Simulation summary

crystal  symmetry  case  theory  remark  energy of cleavage [J/m^2]
1T-Se₂Sn  No. 164  two-dimensional (2D) nanosheet, 3 layers thick  PBE+D3  -  0.33
MoS₃Se₃W₂  No. 8  two-dimensional (2D) nanosheet, 2 layers thick  PBE+D3(BJ)  -  0.57
CdHgBr4  C2/m  sheet, 2 layers  PBE+D3(BJ)  -  0.21
HfSe₈Sn₃  No. 10  two-dimensional (2D) nanosheet, 2 layers thick  PBE+D3(BJ)  -  0.38
β-InSe  No. 194  two-dimensional (2D) nanosheet, 3 layers thick  DFT-LDA  -  0.15
GaTe  No. 160  two-dimensional (2D) nanosheet, 1 monolayer  PET-OMat-S+D3(BJ) (machine-learned potential)  -  0.31
HfTe₄V  No. 10  two-dimensional (2D) nanosheet, 1 monolayer  PBE+D3(BJ)  -  0.59
CdI2-type GeI₂  No. 164  two-dimensional (2D) nanosheet, 1 monolayer  rev-vdW-DF2  -  0.21
ClNZr  No. 166  two-dimensional (2D) nanosheet, 1 monolayer  optB88-vdW  -  0.32
HfSe₆VZr  No. 156  two-dimensional (2D) nanosheet, 1 monolayer  PBE+D3(BJ)  -  0.44
CuO₂Sn  No. 99  two-dimensional (2D) nanosheet, 1 monolayer  DFT-LDA  -  0.43
Cl₆Li₂Re  No. 148  two-dimensional (2D) nanosheet, 1 monolayer  MACE-MPA-0+D3(BJ) (machine-learned potential)  -  0.20
BiTe₃Y  No. 160  two-dimensional (2D) nanosheet, 1 monolayer  PBE+D3(BJ)  -  0.47
orthorhombic GeSe  -  two-dimensional (2D) nanosheet, 2 layers thick  DFT-LDA  doubtful  0.42
graphite (C)  P63/mmc  sheet, 1 layer  rev-vdW-DF2  -  0.37
InGaS2  P-3m1  sheet, 3 layers  PBE+D3(BJ)  -  0.30
ZrTiSe4  P2/m  sheet, 1 layer  vdW-DF-C09  doubtful: it includes the strain energy of another functional's geometry  0.46
LaLuTe₆  No. 38  two-dimensional (2D) nanosheet, 2 layers thick  PBE+D3(BJ)  doubtful  0.41
Hf2N2ClBr  R3m  sheet, 1 layer  MACE-MPA-0+D3(BJ) (machine-learned potential)  -  0.29
InGaSeTe  Cm  sheet, 2 layers  PET-OMat-S+D3(BJ) (machine-learned potential)  -  0.28
ReSTe  R3m  sheet, 4 layers  rev-vdW-DF2  -  0.55
PbSe  No. 63  two-dimensional (2D) nanosheet, 3 layers thick  rev-vdW-DF2  -  0.44
CdCl2-type CoCl2  R-3m  sheet, 1 layer  rev-vdW-DF2  -  0.24
GaS  No. 160  two-dimensional (2D) nanosheet, 1 monolayer  PET-OMAD-S+D3(BJ) (machine-learned potential)  -  0.45
GeSe₂  No. 164  two-dimensional (2D) nanosheet, 4 layers thick  r2SCAN+D3(BJ)  -  0.33
2H-S₂Ta  -  two-dimensional (2D) nanosheet, 5 layers thick  PBE+D3(BJ)  -  0.55
S₃SeW₂  No. 6  two-dimensional (2D) nanosheet, 1 monolayer  PET-OMat-S+D3(BJ) (machine-learned potential)  -  0.51
brucite-type FeH₂O₂  -  two-dimensional (2D) nanosheet, 5 layers thick  rev-vdW-DF2  doubtful  2.51
sudovikovite (PtSe₂)  -  two-dimensional (2D) nanosheet, 2 layers thick  rev-vdW-DF2  -  0.43
GeP₂Si  No. 8  two-dimensional (2D) nanosheet, 1 monolayer  MACE-MPA-0+D3(BJ) (machine-learned potential)  -  0.54
PS₃Ti  No. 148  two-dimensional (2D) nanosheet, 3 layers thick  r²SCAN  doubtful: it includes the strain energy of another functional's geometry  -0.05
rhombohedral ZnIn2S4  R3m  sheet, 2 layers  MACE-MPA-0+D3(BJ) (machine-learned potential)  -  0.50